Relaxed structures from a DFT study of MoF5 adsorbed on Si-terminated Mo3Si(110) precovered with 5.9 CH3 per nm²

They can include metastable forms and reference structures, such as a clean host or a free molecule. Learned potentials proposed many of the starting structures, and made any amorphous part.

A slab (C8F5H24Mo49Si24, net moment 0.9 μB), relaxed in rev-vdW-DF2 with the first 32 atoms held:
110
Lattice="11.9807 0 0 -3.9936 11.2955 0 0 0 22.5" pbc="T T F"
Si 5.99 0 6
Si 9.984 1.412 6
Si 1.997 2.824 6
Si 5.99 4.236 6
Si -1.997 5.648 6
Si 1.997 7.06 6
Si 5.99 8.472 6
Si -1.997 9.884 6
Mo 0.499 0.706 6.865
Mo 3.494 0.706 6.865
Mo -0.499 3.53 6.865
Mo 8.486 3.53 6.865
Mo 4.493 6.354 6.865
Mo 7.488 6.354 6.865
Mo 0.499 9.178 6.865
Mo 3.494 9.178 6.865
Mo 7.987 0.706 7.729
Mo 5.99 2.118 7.729
Mo 3.994 3.53 7.729
Mo 1.997 4.942 7.729
Mo 0 6.354 7.729
Mo -1.997 7.766 7.729
Mo 7.987 9.178 7.729
Mo 5.99 10.589 7.729
Mo 1.498 2.118 8.594
Mo 10.483 2.118 8.594
Mo 6.489 4.942 8.594
Mo 9.485 4.942 8.594
Mo 2.496 7.766 8.594
Mo 5.491 7.766 8.594
Mo -1.498 10.589 8.594
Mo 1.498 10.589 8.594
Si 4.003 1.425 9.41
Si 8.008 2.813 9.435
Si 0.009 4.249 9.409
Si 3.974 5.62 9.38
Si -0.018 8.488 9.435
Si 7.979 11.285 9.431
Si 7.982 7.087 9.451
Si 4.021 9.888 9.45
Mo 6.586 0.742 10.323
Mo 5.45 3.468 10.323
Mo 1.453 6.294 10.323
Mo -1.496 6.457 10.323
Mo 9.485 0.583 10.428
Mo 2.552 3.609 10.371
Mo -2.612 9.137 10.427
Mo 6.511 9.208 10.406
Mo 2.035 0.739 11.092
Mo 0.019 2.165 11.092
Mo 10.003 3.591 11.09
Mo 8.012 4.963 11.12
Mo 5.961 6.243 11.063
Mo 3.899 7.701 11.063
Mo 2.008 9.208 11.121
Mo 0.051 10.628 11.09
Mo 4.475 2.039 11.979
Mo 7.562 2.19 11.961
Mo 0.431 4.9 11.978
Mo -0.456 7.861 11.961
Mo 7.641 10.806 12.099
Mo 3.593 5.081 12.17
Mo 8.227 7.706 12.238
Mo 4.523 10.324 12.239
Si 5.621 7.949 12.738
Si 6.056 0.028 12.815
Si 10.048 1.609 12.755
Si 1.97 2.786 12.77
Si 6.016 4.174 12.821
Si -1.992 5.721 12.815
Si 1.931 7.063 12.821
Si -1.832 10.009 12.756
Mo 6.681 9.447 14.225
F 7.851 11.1 14.204
F 8.257 8.096 14.325
F 4.884 10.485 14.325
C 3.509 4.959 14.391
F 5.439 7.69 14.497
C 9.869 1.896 14.631
C 1.735 2.468 14.636
C 6.6 4.33 14.635
C 1.887 7.662 14.636
C -1.506 9.953 14.633
C 5.858 0.104 14.719
H 1.102 1.576 14.732
H 7.609 3.904 14.72
C -1.853 5.57 14.719
H 4.123 5.824 14.695
H 1.158 8.48 14.72
H 3.953 4.061 14.832
H 2.515 5.083 14.833
H 8.811 2.031 14.903
H 10.409 2.825 14.862
H 6.639 5.386 14.945
H 2.873 8.04 14.949
H -0.959 9.035 14.902
H -0.869 10.818 14.869
H 5.13 0.886 14.993
H -0.894 5.102 14.994
H 2.693 2.286 15.145
H 1.241 3.314 15.137
H 1.531 10.444 15.144
H 6.827 0.364 15.17
H 10.276 1.081 15.24
H 9.31 4.981 15.155
H -1.882 6.578 15.159
H -2.415 9.998 15.241
H 5.939 3.78 15.32
H 1.578 6.858 15.318
F 6.787 9.593 16.137

A slab (C8F5H24Mo49Si24, net moment 0.9 μB), relaxed in rev-vdW-DF2 with the first 32 atoms held:
110
Lattice="11.9807 0 0 -3.9936 11.2955 0 0 0 22.5" pbc="T T F"
Si 5.99 0 6
Si 9.984 1.412 6
Si 1.997 2.824 6
Si 5.99 4.236 6
Si -1.997 5.648 6
Si 1.997 7.06 6
Si 5.99 8.472 6
Si -1.997 9.884 6
Mo 0.499 0.706 6.865
Mo 3.494 0.706 6.865
Mo -0.499 3.53 6.865
Mo 8.486 3.53 6.865
Mo 4.493 6.354 6.865
Mo 7.488 6.354 6.865
Mo 0.499 9.178 6.865
Mo 3.494 9.178 6.865
Mo 7.987 0.706 7.729
Mo 5.99 2.118 7.729
Mo 3.994 3.53 7.729
Mo 1.997 4.942 7.729
Mo 0 6.354 7.729
Mo -1.997 7.766 7.729
Mo 7.987 9.178 7.729
Mo 5.99 10.589 7.729
Mo 1.498 2.118 8.594
Mo 10.483 2.118 8.594
Mo 6.489 4.942 8.594
Mo 9.485 4.942 8.594
Mo 2.496 7.766 8.594
Mo 5.491 7.766 8.594
Mo -1.498 10.589 8.594
Mo 1.498 10.589 8.594
Si 4.01 1.426 9.408
Si 8.02 2.811 9.44
Si 0.001 4.261 9.403
Si 3.967 5.632 9.388
Si 7.994 7.084 9.445
Si -0.018 8.481 9.441
Si 4.022 9.894 9.439
Si 7.98 11.291 9.441
Mo 6.589 0.737 10.33
Mo 5.469 3.454 10.307
Mo 2.519 3.606 10.324
Mo 9.489 0.596 10.423
Mo 1.413 6.297 10.373
Mo -1.485 6.432 10.362
Mo -2.606 9.133 10.418
Mo 6.517 9.219 10.4
Mo 5.983 6.257 11.04
Mo 3.917 7.727 11.029
Mo 2.033 0.751 11.081
Mo 0.044 2.193 11.13
Mo 10.022 3.6 11.117
Mo 8.002 4.95 11.121
Mo 2.004 9.215 11.127
Mo 0.046 10.638 11.085
Mo 4.481 2.054 11.97
Mo 7.549 2.212 11.976
Mo 3.561 4.987 11.959
Mo -0.445 7.877 11.994
Mo 7.647 10.821 12.105
Mo 0.406 4.793 12.195
Mo 8.214 7.74 12.216
Mo 4.525 10.338 12.224
Si 5.621 7.959 12.72
Si -1.845 10.025 12.728
Si 6.043 0.037 12.824
Si 10.042 1.594 12.753
Si 2.061 2.814 12.83
Si 5.976 4.181 12.823
Si 9.942 5.689 12.847
Si 1.996 7.112 12.765
Mo 6.674 9.463 14.216
F 7.858 11.11 14.222
F 8.256 8.141 14.306
F 4.846 10.447 14.319
C 0.539 4.9 14.408
F 5.441 7.692 14.473
C 9.824 1.879 14.624
C 2.209 2.195 14.635
C 2.335 7.389 14.623
C -1.428 9.761 14.569
H 3.02 1.453 14.695
H -0.005 3.985 14.703
C 6.056 4.446 14.716
C 9.501 5.606 14.707
H 2.914 8.319 14.711
H -1.003 8.754 14.738
C 1.899 11.23 14.728
H 8.861 2.382 14.818
H 1.544 4.832 14.836
H 8.418 5.713 14.831
H -0.664 10.499 14.844
H 10.63 2.554 14.95
H 0.035 5.753 14.874
H 1.279 1.696 14.95
H 6.191 5.503 14.986
H 5.161 0.67 15.096
H 9.817 4.643 15.127
H 2.928 6.575 15.065
H 1.592 10.225 15.053
H 6.866 0.163 15.184
H 9.868 0.964 15.222
H 6.879 3.858 15.151
H 5.115 4.087 15.161
H 1.399 7.486 15.192
H -2.301 9.87 15.224
H 2.44 3.013 15.331
H -1.998 6.415 15.274
F 6.762 9.6 16.131

A slab (C8F5H24Mo49Si24, net moment 0.9 μB), relaxed in rev-vdW-DF2 with the first 32 atoms held:
110
Lattice="11.9807 0 0 -3.9936 11.2955 0 0 0 22.5" pbc="T T F"
Si 5.99 0 6
Si 9.984 1.412 6
Si 1.997 2.824 6
Si 5.99 4.236 6
Si -1.997 5.648 6
Si 1.997 7.06 6
Si 5.99 8.472 6
Si -1.997 9.884 6
Mo 0.499 0.706 6.865
Mo 3.494 0.706 6.865
Mo -0.499 3.53 6.865
Mo 8.486 3.53 6.865
Mo 4.493 6.354 6.865
Mo 7.488 6.354 6.865
Mo 0.499 9.178 6.865
Mo 3.494 9.178 6.865
Mo 7.987 0.706 7.729
Mo 5.99 2.118 7.729
Mo 3.994 3.53 7.729
Mo 1.997 4.942 7.729
Mo 0 6.354 7.729
Mo -1.997 7.766 7.729
Mo 7.987 9.178 7.729
Mo 5.99 10.589 7.729
Mo 1.498 2.118 8.594
Mo 10.483 2.118 8.594
Mo 6.489 4.942 8.594
Mo 9.485 4.942 8.594
Mo 2.496 7.766 8.594
Mo 5.491 7.766 8.594
Mo -1.498 10.589 8.594
Mo 1.498 10.589 8.594
Si 4.014 1.415 9.414
Si 8.01 2.804 9.428
Si -0.011 4.266 9.409
Si 3.972 5.627 9.389
Si 8.003 7.09 9.449
Si -0.028 8.49 9.422
Si 4.015 9.889 9.446
Si 7.984 11.277 9.44
Mo 6.575 0.73 10.336
Mo 5.469 3.453 10.315
Mo 2.537 3.595 10.3
Mo 1.41 6.327 10.327
Mo 9.476 0.585 10.422
Mo -1.495 6.481 10.398
Mo 6.525 9.21 10.408
Mo -2.58 9.14 10.473
Mo 5.975 6.255 11.036
Mo 3.917 7.722 11.029
Mo 2.037 0.768 11.092
Mo 0.032 2.167 11.1
Mo 10.001 3.573 11.074
Mo 7.993 4.949 11.114
Mo 0.035 10.617 11.109
Mo 1.989 9.177 11.158
Mo 4.451 2.063 11.992
Mo 7.53 2.206 11.975
Mo 0.459 4.87 11.968
Mo 3.545 4.973 11.956
Mo 7.619 10.828 12.096
Mo 8.208 7.725 12.233
Mo -0.353 7.949 12.159
Mo 4.519 10.311 12.229
Si 10.033 1.611 12.734
Si 5.627 7.939 12.728
Si 6.038 0.03 12.82
Si 2.029 2.872 12.825
Si 5.969 4.19 12.828
Si 9.937 5.618 12.775
Si 2.011 7.008 12.817
Si -1.824 10.111 12.822
Mo 6.675 9.452 14.214
F 7.724 11.177 14.202
F 8.279 8.132 14.313
F 4.85 10.439 14.318
C -0.441 7.809 14.362
F 5.503 7.655 14.482
C 9.73 1.895 14.594
C 2.602 6.957 14.635
C 1.651 2.782 14.701
C 6.161 4.535 14.7
C 9.771 5.351 14.654
H 3.498 6.324 14.726
H 0.291 8.572 14.68
C -1.707 10.526 14.673
C 1.89 11.236 14.722
H 2.02 0.285 14.787
H 8.71 2.28 14.762
H 9.025 4.557 14.789
H -0.115 6.856 14.789
H -1.411 8.06 14.8
H 0.869 2.043 14.925
H 10.44 2.668 14.921
H 6.749 5.443 14.889
H 1.308 3.773 15.042
H 2.873 7.962 14.994
H -0.666 10.384 14.985
H 5.074 0.599 15.073
H -1.264 5.025 15.111
H 1.685 10.208 15.06
H 6.828 0.269 15.18
H 9.865 0.997 15.204
H 6.649 3.677 15.189
H 5.169 4.659 15.162
H 9.424 6.256 15.168
H 2.559 2.534 15.274
H 1.822 6.538 15.286
H -2.358 9.929 15.322
F 6.782 9.579 16.129

A slab (C8F5H24Mo49Si24, net moment 1.3 μB), relaxed in rev-vdW-DF2 with the first 32 atoms held:
110
Lattice="11.9807 0 0 -3.9936 11.2955 0 0 0 27.5" pbc="T T F"
Si 5.99 0 6
Si 9.984 1.412 6
Si 1.997 2.824 6
Si 5.99 4.236 6
Si -1.997 5.648 6
Si 1.997 7.06 6
Si 5.99 8.472 6
Si -1.997 9.884 6
Mo 0.499 0.706 6.865
Mo 3.494 0.706 6.865
Mo -0.499 3.53 6.865
Mo 8.486 3.53 6.865
Mo 4.493 6.354 6.865
Mo 7.488 6.354 6.865
Mo 0.499 9.178 6.865
Mo 3.494 9.178 6.865
Mo 7.987 0.706 7.729
Mo 5.99 2.118 7.729
Mo 3.994 3.53 7.729
Mo 1.997 4.942 7.729
Mo 0 6.354 7.729
Mo -1.997 7.766 7.729
Mo 7.987 9.178 7.729
Mo 5.99 10.589 7.729
Mo 1.498 2.118 8.594
Mo 10.483 2.118 8.594
Mo 6.489 4.942 8.594
Mo 9.485 4.942 8.594
Mo 2.496 7.766 8.594
Mo 5.491 7.766 8.594
Mo -1.498 10.589 8.594
Mo 1.498 10.589 8.594
Si 3.994 1.414 9.439
Si 7.986 2.823 9.44
Si 0 4.237 9.437
Si 3.994 5.648 9.439
Si 7.988 7.061 9.441
Si -0.001 8.47 9.44
Si 3.994 9.884 9.439
Si 7.986 11.293 9.437
Mo 9.448 0.654 10.333
Mo 6.526 0.757 10.335
Mo 5.454 3.478 10.333
Mo 2.532 3.583 10.329
Mo 1.461 6.303 10.331
Mo -1.461 6.404 10.331
Mo -2.531 9.126 10.333
Mo 6.526 9.23 10.333
Mo 1.996 0.704 11.121
Mo -0.003 2.116 11.116
Mo 9.983 3.53 11.123
Mo 7.987 4.941 11.124
Mo 5.99 6.353 11.123
Mo 3.995 7.766 11.124
Mo 1.998 9.178 11.123
Mo 0.002 10.59 11.118
Mo 4.455 2.063 11.995
Mo 7.526 2.171 11.996
Mo 0.457 4.891 11.991
Mo 3.534 4.996 11.992
Mo 8.452 7.712 11.996
Mo -0.462 7.816 11.994
Mo 4.457 10.537 11.994
Mo 7.527 10.645 11.995
Si 5.999 0.018 12.85
Si 9.972 1.398 12.847
Si 2.007 2.843 12.823
Si 5.978 4.218 12.846
Si -1.986 5.667 12.847
Si 1.983 7.041 12.845
Si 6.005 8.486 12.845
Si -2.007 9.868 12.842
C 10.178 1.659 14.73
C 1.768 2.599 14.693
C 6.16 4.483 14.73
C 9.801 5.39 14.73
C 2.183 7.284 14.731
C 5.81 8.229 14.729
C -1.752 10.066 14.72
C 1.83 11.042 14.73
H 1.169 1.698 14.885
H 10.744 2.578 14.936
H 9.172 4.512 14.933
H 6.789 5.357 14.944
H 5.231 7.319 14.943
H 2.814 8.157 14.949
H 1.3 10.102 14.938
H -1.199 10.985 14.959
H 1.263 3.474 15.133
H -1.178 9.203 15.098
H 5.263 0.571 15.197
H 10.71 0.808 15.185
H 9.189 1.733 15.21
H 2.749 2.489 15.18
H 6.609 3.593 15.199
H 5.169 4.633 15.188
H -1.193 5.239 15.198
H 9.341 6.275 15.198
H 2.641 6.39 15.184
H 1.198 7.428 15.203
H 6.8 8.145 15.205
H 5.295 9.093 15.178
H -2.717 10.088 15.248
H 2.825 11.002 15.202
F 3.571 1.129 17.024
F 0.971 0.569 17.236
F 2.416 3.379 17.829
Mo 2.141 1.601 18.227
F 0.709 2.079 19.383
F 3.05 0.819 19.612

A slab (C8H24Mo48Si24), relaxed in rev-vdW-DF2 with the first 32 atoms held:
104
Lattice="11.9807 0 0 -3.9936 11.2955 0 0 0 22.5" pbc="T T F"
Si 5.99 0 6
Si 9.984 1.412 6
Si 1.997 2.824 6
Si 5.99 4.236 6
Si -1.997 5.648 6
Si 1.997 7.06 6
Si 5.99 8.472 6
Si -1.997 9.884 6
Mo 0.499 0.706 6.865
Mo 3.494 0.706 6.865
Mo -0.499 3.53 6.865
Mo 8.486 3.53 6.865
Mo 4.493 6.354 6.865
Mo 7.488 6.354 6.865
Mo 0.499 9.178 6.865
Mo 3.494 9.178 6.865
Mo 7.987 0.706 7.729
Mo 5.99 2.118 7.729
Mo 3.994 3.53 7.729
Mo 1.997 4.942 7.729
Mo 0 6.354 7.729
Mo -1.997 7.766 7.729
Mo 7.987 9.178 7.729
Mo 5.99 10.589 7.729
Mo 1.498 2.118 8.594
Mo 10.483 2.118 8.594
Mo 6.489 4.942 8.594
Mo 9.485 4.942 8.594
Mo 2.496 7.766 8.594
Mo 5.491 7.766 8.594
Mo -1.498 10.589 8.594
Mo 1.498 10.589 8.594
Si 0.015 0.006 9.426
Si 3.994 1.405 9.439
Si 7.987 2.814 9.428
Si -0.016 4.245 9.44
Si 3.987 5.651 9.437
Si 7.997 7.05 9.428
Si -0.012 8.466 9.429
Si 3.992 9.883 9.438
Mo 9.455 0.641 10.343
Mo 6.526 0.744 10.333
Mo 5.455 3.473 10.319
Mo 2.528 3.584 10.319
Mo 1.438 6.316 10.341
Mo 6.544 9.256 10.287
Mo -1.45 6.44 10.4
Mo -2.53 9.107 10.354
Mo 1.996 0.714 11.106
Mo 0.002 2.105 11.136
Mo 9.979 3.51 11.111
Mo 7.974 4.926 11.111
Mo 5.99 6.35 11.13
Mo 3.997 7.779 11.109
Mo 1.978 9.164 11.151
Mo -0.01 10.57 11.15
Mo 4.454 2.057 11.986
Mo 7.515 2.163 11.99
Mo 0.48 4.856 11.991
Mo 3.55 4.976 11.977
Mo 8.386 7.669 11.993
Mo 4.427 10.526 12.018
Mo 7.497 10.668 12.035
Mo -0.358 7.953 12.22
Si 6.025 8.546 12.674
Si 9.968 1.408 12.843
Si 2.023 2.834 12.831
Si 5.969 4.194 12.836
Si 9.955 5.573 12.761
Si 2.021 7.016 12.826
Si -2.023 9.896 12.786
Si 5.997 0.03 12.853
C -0.395 7.911 14.444
C -2.6 10.398 14.545
H -3.542 10.984 14.496
H 3.7 6.455 14.616
C 2.742 7 14.606
C 10.037 1.714 14.735
C 1.878 2.641 14.733
C 6.167 4.548 14.71
C 9.787 5.364 14.652
H 0.235 8.773 14.725
C 1.738 11.109 14.738
H 9.145 4.489 14.813
H 6.568 5.56 14.871
H 0.044 7.017 14.901
H 2.946 8.03 14.937
H -1.382 8.057 14.9
H 1.04 1.988 15.013
H 10.779 2.488 14.982
H -1.853 11.046 15.03
H 0.665 11.081 14.985
H 9.052 2.042 15.104
H 2.809 2.217 15.144
H -1.22 5.188 15.134
H 9.321 6.241 15.126
H 2.205 10.181 15.102
H 1.728 3.631 15.192
H 6.85 3.817 15.172
H 5.192 4.462 15.214
H -2.795 9.518 15.173
H 6.192 0.663 15.265
H 10.296 0.781 15.26
H 2.059 6.516 15.32
